First-principles data

formula & functional & average net Bader charge per Dy atom [e] & average net Bader charge per Re atom [e] \\
\hline
MgZn2-type DyRe$_{2}$ & r²SCAN & 1.49 & -0.74 \\